Computed values

Calculations on AlHBr4 (space group C2/c) with r2SCAN+rVV10 shifted to the HSE06 gap yield an onset of direct absorption at 1 per μm of 5.13 eV, a theoretical onset above band gap of 0.15 eV, an onset of direct absorption at 10 per μm of 5.55 eV, a direct absorption at 589 nm of 0.00 per μm and an efficiency of an ideal solar cell 0.5 μm thick by direct absorption of 0.0 %. Calculations on Sc4CaSb5 (space group Immm) with r2SCAN+rVV10 yield a volume of 26 Å³ per atom. With r2SCAN+U, we obtain for KMnPO4·H2O (space group Pmn21) (remark: elastically unstable) an elastic constant (C11) of 115 GPa, an elastic constant (C12) of 24.4 GPa, an elastic constant (C13) of 29.9 GPa, an elastic constant (C22) of 73.4 GPa, an elastic constant (C23) of 34.0 GPa and an elastic constant (C33) of 101 GPa. With DFT (r2SCAN), we obtain for In4Pd10Mn5Sb (space group R-3m) a nearest neighbours (Mn–Pd) of 2.73 Å, a nearest neighbours (Pd–In) of 2.76 Å and a nearest neighbours (Pd–Sb) of 2.76 Å.